Calculated properties

Within DFT-PBEsol, RhAl$_{2}$Cu$_{3}$O$_{6}$ (C2/m, #12) is found to have a bulk modulus of 182 GPa.
wurtzite AlN (P63mc) (-2% biaxial strain in the (0001) plane) was studied in GLLB-SC, where its hole effective mass (harmonic mean over directions) equals 0.840 m_e.